Within optB88-vdW//rev-vdW-DF2, iridium diphosphide (IrP2) [P21/c] (remark: not checked against measurements) is found to have an E_form (from solid Ir and black phosphorus) of -0.72 eV per atom.

Interstitial C next to interstitial O in 4H-SiC [P63mc] (4H polytype, charge -1, spin 1/2, about Cs symmetry, nucleus: Si with 4 C at 1.76 to 1.89 Å, 1.76 Å from the atom with the most spin) was studied in HSE06 (remark: the isotropic part lacks core polarization), where its isotropic part of the ²⁹Si hyperfine tensor equals 30.5 MHz and its ²⁹Si dipolar hyperfine coupling T (A∥ = a_iso + 2T) equals 0.74 MHz.

Within r2SCAN, 1/2[1-10](111) slip in gallium(III) phosphide (GaP) [F-43m] (in the shuffle set, with 10×10²⁰ free electrons per cm³) (remark: not checked against measurements) is found to have a γus (normal and lateral relaxation) of 1097 mJ/m² and a normalized displacement at the GSFE curve maximum, with sideways relaxation also allowed of 0.5.

the gas-phase reaction SbH2(vinyl) → SbH3 + C2H2 was studied in ωB97M(2)//PBE0-D3(BJ) (remark: not checked against measurements), where its ΔrH(298 K) equals 145.9 kJ mol⁻¹.

Within RPBE//r2SCAN+rVV10, the reaction Mo(C6H6)2 → C12H11Mo* + H* (by C-H scission) on bare Ru(0001) surface (1.01 nm² cell) (remark: r2SCAN+rVV10 missed its lab check on barriers; crowded by its periodic images; the adsorbed molecule has a nearly broken bond) is found to have an energy barrier with respect to the adsorbed state of 1.11 eV.

Within ωB97M-V//ωB97X-D3(BJ), the gas-phase dissociative ionization e⁻ + nHexNH2 → CH3CH2CH2CH2CH2CHNH2⁺ + H + 2 e⁻ (parent molecule: hexylamine) is found to have a thermochemical onset at 0 K of 9.29 eV.

Si3N4 [P63/m] (β-Si3N4-type structure, in uniaxial strain normal to (11-20), lateral lattice held) was studied in r2SCAN, where its Si-N bond length (most elongated bond of this type) under a tensile strain of 15% equals 1.909 angstrom, its Si-N bond length (most elongated bond of this type) under a tensile strain of 18% equals 1.969 angstrom, its Si-N bond length (most elongated bond of this type) under a tensile strain of 20% equals 2.045 angstrom, its Si-N bond length (most elongated bond of this type) under a tensile strain of 21% equals 2.095 angstrom, its Si-N bond length (most elongated bond of this type) under a tensile strain of 21.8% equals 2.143 angstrom and its Si-N bond length (most elongated bond of this type) under a tensile strain of 22.5% equals 2.195 angstrom.

Within PBEsol, a rutile TiO2 supercell (8 formula units) containing 1 oxygen vacancy and 2 Al substituting for Ti (lowest arrangement found, (100) film at +1% biaxial strain, space group P1, the ideal rutile cell's axes, single domain at 0 K and fixed strain) (remark: the same calculation in r2SCAN+rVV10 missed its lab check; undoped rutile TiO2 comes out much too soft) is found to have an average total (electronic + ionic) dielectric constant of 49.4, a static k value in the film thickness direction of 28.7, an εa(0) of 28.7, a static relative permittivity along the b axis of 30.0 and a static dielectric tensor component εcc of 89.5.

Within r2SCAN ΔSCF, a Ga atom (neighbours O at 1.81, 1.84, 1.86 and 1.90 Å; nearest metal Zn at 2.83 Å) in amorphous GaZnO_x (Ga/Zn = 2/1) (defect-free, quenched sample 1) (remark: not checked against measurements; a learned potential made the glass) is found to have a Ga 2p XPS binding energy shift vs. the mean over Ga atoms in the defect-free film of -0.22 eV.

Within r2SCAN+rVV10, a 4-layer stack of InSe in AbbA BccB CaaC AccA stacking (sites lettered from the bottom, anions in capitals) (remark: not checked against measurements) is found to have a wavefunction weight on layer 1 from the bottom at the conduction band edge Ec of 19 %, a wavefunction weight on layer 2 from the bottom at the conduction band edge Ec of 30 %, a wavefunction weight on layer 3 from the bottom at the conduction band edge Ec of 31 % and a wavefunction weight on layer 4 from the bottom at the conduction band edge Ec of 20 %.

a parallel bilayer of WSe2 in AbA AbA stacking (sites lettered from the bottom, anions in capitals) was studied in r2SCAN+rVV10 (remark: not checked against measurements), where its energy difference ΔE with respect to the AbA BcB stacking order equals 69.00 meV per unit cell and its vertical separation between the closest atomic planes of neighboring layers equals 3.878 angstrom.

the gas-phase dissociative electron attachment e⁻ + MoCl(NMe2) → MoCl + NMe2⁻ was studied in ωB97M-V//ωB97X-D3(BJ) (remark: not checked against measurements), where its thermochemical onset at 0 K equals 2.46 eV.

An In atom (neighbours O at 2.08, 2.09, 2.14 and 2.31 Å; H at 2.07 Å; nearest metal Ga at 2.95 Å; 1.93 Å from the defect) at an O vacancy holding one H (charge 0; as H on metal; the missing O was bonded to 1 In and 2 Ga; nearest metals Ga at 1.9 Å, In at 1.9 Å, Ga at 2.1 Å, Ga at 3.1 Å and Ga at 3.6 Å) in amorphous InGaZnO_x (In/Ga/Zn molar ratio 2/3/1) was studied in r2SCAN (remark: not checked against measurements; a learned potential made the glass; this method's Ga and In couplings were 30 to 70% too small in two measured radicals; the isotropic part lacks core polarization; this form is never the stable one in HSE06), where its isotropic hyperfine parameter a for In-115 equals 1349 MHz, its ¹¹⁵In hyperfine coupling tensor principal component (smallest in magnitude) equals 1311 MHz, its intermediate-magnitude principal value of the ¹¹⁵In hyperfine tensor equals 1316 MHz and its principal ¹¹⁵In hyperfine coupling constant of greatest magnitude equals 1418 MHz.

Within RPBE, Cl substitution for Ni at the (111) TB in MnP-type NiSi (one solute atom per 1.14 nm²) (remark: not checked against measurements) is found to have an E_seg,min (from a substitutional site in bulk NiSi, negative if bound) of -1.61 eV.

Within transition-state theory on r2SCAN+rVV10, tricarbonyl(trimethylenemethane)ruthenium adsorbed on a full inhibitor layer of 1-hexyne (bound by BuCCH → C6H9* + ½ H2; 5.6 per nm²) on bare TiN(100) (1.78 nm² cell, gas at 10 Pa) (remark: not checked against measurements; its electronic state is in doubt; with estimated vibrations) is found to have a lg θeq for molecular adsorption at 250 °C, with no reactions considered of -10.7.

Within r2SCAN, a Zn atom (bonded to 4 O; 3.16 Å from the defect) at interstitial H (charge +1; as a hydroxyl; nearest metals In at 2.6 Å, In at 2.6 Å, In at 2.7 Å, Ga at 2.8 Å and Ga at 2.9 Å) in amorphous InGaZnO_x (In/Ga/Zn molar ratio 3/1/2) (remark: not checked against measurements; a learned potential made the glass; without the cell's charged background, about 0.2 eV higher per unit of positive charge; with the core hole its sign may differ) is found to have an initial-state Zn 1s binding energy relative to the average for zinc in the defect-free film of 0.27 eV and a Zn 1s binding energy shift in the initial-state approximation, relative to the same atom without the defect of 0.03 eV.

Within RPBE//rev-vdW-DF2, splitting of CH3C(CH)O* into co-products CH3CO* and CH* on the (211) face of iridium (remark: not checked against measurements) is found to have a reaction energy E_rxn, non-interacting separate adsorbates of -0.51 eV.

Within scalar-relativistic ωB97M-V, the Cs + Bi system (two neutral atoms in free space) (lowest electronic state found, relative to the separate atoms) (remark: not checked against measurements; lacks spin-orbit coupling, which matters here) is found to have an interatomic potential at 1.2 Å of 180.1 eV, an interatomic potential at 1.3 Å of 124.0 eV, an interatomic potential at 1.4 Å of 86.69 eV, an interatomic potential at 1.5 Å of 61.08 eV, an interatomic potential at 1.6 Å of 43.14 eV and an interatomic potential at 1.8 Å of 21.37 eV.

Within r2SCAN, V substituting for Cu at the (111) coherent twin boundary in copper (Cu) [Fm-3m] (remark: this method missed its lab check) is found to have a change in fault energy per 1% of sites, estimated for a dilute random solid solution of 1.0 mJ/m².

Within RPBE-D3//r2SCAN+rVV10, PH3 on fluorinated β-Ga2O3(010) (2.9 terminal F and 8.7 bridging F per nm²) (coverage 0.73 per nm², intact) (remark: not checked against measurements; the surface is metastable, as it has a lower form; a bond of the surface opens) is found to have an adsorbate binding energy Eb (more negative = stronger binding) of -1.17 eV.

Within rev-vdW-DF2//r2SCAN+rVV10, an inhibitor layer of butanethiol (bound by BuSH → C4H9* + S* + ½ H2) on bare W(110) surface (1.48 nm² cell) (remark: r2SCAN+rVV10 missed its lab check on layers' densities and losses; the first product reacted further; this form may be reached only by further steps) is found to have a saturation uptake per unit area, until sites run out or further molecules gain over 1.5 eV less than the first of 2.7 molecules per nm².

Within r2SCAN-D4/SMD//B3LYP-D4, the aqueous cleavage of the Si-N bond of Si(NH2)3-NHSiH3 (a cluster model of silicon nitride) by H2O2 (keeping its O-O bond) (3 further explicit waters, etchant at 1 mol/L, associative path) (remark: this method missed its lab check; ωB97M-V's Si-N barriers are far below those from measured etch rates) is found to have a Gibbs energy of activation at 25 °C taken as the largest increase from the reactants or any preceding minimum of 44.1 kJ mol⁻¹ and a log10(k_Eyring/s⁻¹) per bond at 25 °C with 1 mol/L etchant of 5.1.

A Zn atom (bonded to 5 O; to 4 O without the defect; 2.40 Å from the defect) at interstitial H (charge -1; as a hydroxyl; nearest metals Zn at 2.4 Å, Zn at 2.5 Å, Ga at 2.5 Å, Ga at 2.8 Å and In at 3.2 Å) in amorphous In-Ga-Zn oxide (In:Ga:Zn = 1:1:4) was studied in r2SCAN (remark: not checked against measurements; a learned potential made the glass; it may ionize in a larger cell; metals trap two of the electrons, and in HSE06 such forms are almost never as stable as charge +1; includes a lasting rearrangement of the glass; without the cell's charged background, about 0.2 eV higher per unit of positive charge; with the core hole its sign may differ), where its initial-state Zn 1s binding energy relative to the average for zinc in the defect-free film equals -0.34 eV and its Zn 1s binding energy shift in the initial-state approximation, relative to the same atom without the defect equals -0.13 eV.

Within RPBE, platinum at the silicon position (PtSi) in tungsten disilicide (WSi2) [I4/mmm] (remark: not checked against measurements) is found to have a ΔEf relative to the most stable Pt site (W-rich limit set by E_f = 0 for a native defect) of 0.00 eV, a ΔEf relative to the most stable Pt site (Si-rich limit set by E_f = 0 for a native defect) of 3.59 eV and a ΔEf relative to the most stable Pt site (midpoint chemical potentials) of 0.00 eV.

Within rev-vdW-DF2//r2SCAN+rVV10, (cyclopentadienyl)tris(dimethylamido)hafnium adsorbed on a full inhibitor layer of trimethoxy(propyl)silane (bound by Si(nPr)(OMe)3 + H* → SiC5H13O2* + CH4O; 2.8 per nm²), less one molecule per cell, on amorphous SiO2 surface with an OH density of 4.1 nm⁻² (1.45 nm² cell) (remark: not checked against measurements; one patch of a glass that a learned potential made; the adsorbed precursor has a lower state, perhaps behind a barrier; the slab has a lower form) is found to have an energy of molecular adsorption, with negative values meaning bound of -0.85 eV.

Within scalar-relativistic MP2, the Cd + Sn system (two neutral atoms in free space) (lowest electronic state found, relative to the separate atoms) (remark: not checked against measurements) is found to have an interatomic potential at 1.5 Å of 31.28 eV, an interatomic potential at 1.6 Å of 20.26 eV, an interatomic potential at 1.8 Å of 8.424 eV, an interatomic potential at 2 Å of 3.309 eV, an interatomic potential at 2.2 Å of 1.059 eV and an interatomic potential at 2.4 Å of 0.100 eV.

the conversion of adsorbed Ta(CH3)3Cl2 and adsorbed Al(CH3)2 into adsorbed Ta(CH3)3Cl and adsorbed Al(CH3)2Cl on Al-terminated Al3Ta(110) was studied in r2SCAN+rVV10//rev-vdW-DF2 (remark: the same calculation in rev-vdW-DF2 missed its lab check; an adsorbed state has a lower form, perhaps behind a barrier; only an estimate, as no saddle converged), where its ETS − EIS, with the reactants adsorbed separately as the initial state equals 0.33 eV.

SiO on the mixed aluminum/iridium-terminated IrAl (110) surface was studied in RPBE//rev-vdW-DF2 (remark: the same calculation in rev-vdW-DF2 missed its lab check on binding energies; a pose that displaces a surface atom is lower), where its adsorption free energy in the harmonic approximation at 200 °C and 10 Pa equals -1.28 eV, its adsorption free energy in the harmonic approximation at 300 °C and 10 Pa equals -1.04 eV and its adsorption free energy in the harmonic approximation at 400 °C and 10 Pa equals -0.81 eV.

Within LAK with a full core hole on r2SCAN geometries, an O atom (neighbours Zn at 2.02 Å (which has 4 O), Zn at 2.04 Å (4 O), In at 2.18 Å (5 O), In at 2.21 Å (6 O)) in amorphous InGaZnO_x (In/Ga/Zn molar ratio 5/1/3) (defect-free, quenched sample 3, 1 eV broadening, energy scale calibrated to ZnO's measured peak) (remark: such values missed their lab check; a learned potential made the glass) is found to have an O K-edge XAS peak position (5th of 5 peaks) of 547.1 eV.

Within harmonic transition-state theory on rev-vdW-DF2, the reaction Ti(N(CH3)2)* → Ti(CH3NCH2)* + H* on Al-terminated Al3Ti(110) (remark: this method missed its lab check on barriers; the barrier may be too low, as DFT didn't follow the whole path) is found to have a 300 °C reverse rate constant per site at unit coverages, log10(k/s⁻¹) of 8.9.

Within ωB97M-V//ωB97X-D3(BJ), gaseous ReOBr (name: bromooxorhenium) is found to have a Re 6s AO contribution to the excess-electron MO (optimized anion) of 60 %, a Re 5d AO contribution to the excess-electron MO (optimized anion) of 32 %, an O 2p AO contribution to the excess-electron MO (optimized anion) of 6 % and an RMS radius of the excess-electron orbital in the relaxed anion of 1.8 angstrom.

Ti3Rh5 [Pbam] (r2SCAN structure, axes c < a < b) was studied in HSE06, where its ballistic conductance per unit area across the (001) plane equals 0.405 ×10¹⁵ S/m², its ballistic conductance per unit area across the (100) plane equals 0.339 ×10¹⁵ S/m², its ballistic conductance per unit area across the (010) plane equals 0.431 ×10¹⁵ S/m², its ballistic conductance per unit area across the (110) plane equals 0.359 ×10¹⁵ S/m², its ballistic conductance per unit area across the (101) plane equals 0.375 ×10¹⁵ S/m² and its ballistic conductance per unit area across the (011) plane equals 0.408 ×10¹⁵ S/m².